Calculations on a surface Co atom (bonded to 7 Si, and to Si of the adsorbate; 0.5 Å below the adsorbate-free surface's top heavy atom) beside reacted SiH4 (split into SiH3 (on Co) and H (on Co and Si)) on adsorbate-free (111) surface of CoSi2 with Si/Co/Si as its top three atomic layers (surface concentration Γ = 0.91 nm⁻²) with r2SCAN on r2SCAN+rVV10 geometries (remark: other products may be lower) yield a ground-state q_Bader(Co) of -1.15 e and a QTAIM charge of Co in the presence of the core hole, including the hole's charge of -0.84 e. With r2SCAN on r2SCAN+rVV10 geometries, we obtain for a surface Co atom (bonded to 9 Co, and to O of the adsorbate; level with the adsorbate-free surface's top heavy atom; one of 2 alike) beside reacted MoOCl4 (split into Cl2MoO (on Co) and 2 × Cl (on Co)) on bare Co(0001) surface (surface concentration Γ = 1.19 nm⁻²) (remark: other products may be lower) a ground-state q_Bader(Co) of 0.12 e, a QTAIM charge of Co in the presence of the core hole, including the hole's charge of 0.00 e, a Co local magnetic moment (spin part, ground state) of 1.81 μ_B and a local spin moment of Co in the presence of the core hole of 0.46 μ_B.